crystal	symmetry	system	theory	result
tetragonal GeWO5	I4mm	P = 1.5 GPa	PBEsol	lattice constant a 5.043 Å; lattice constant c 8.747 Å; density 5.022 g/cm³; mean distance to the nearest neighbour 1.799 Å; shortest distance from Ge to its first shell of neighbours 1.803 Å; longest distance from Ge to its first shell of neighbours 1.806 Å
HfSnS2Se2	Pm	+1.6% biaxial strain in the (100) plane	PET-OMAD-S+D3(BJ) (machine-learned potential)	energy relative to the unstrained cell 4.641 meV/atom; mean in-plane stress, positive in tension 2.014 GPa
monoclinic Cs5RbI6	P2/m	-	PET-MAD-S 1.6 (machine-learned potential)	shear modulus (Hill average) 7.97 GPa; Young's modulus (Hill average) 19.61 GPa
orthorhombic CuCo2Ge2	Pmma	-	PBE	energy of formation -0.18 eV per atom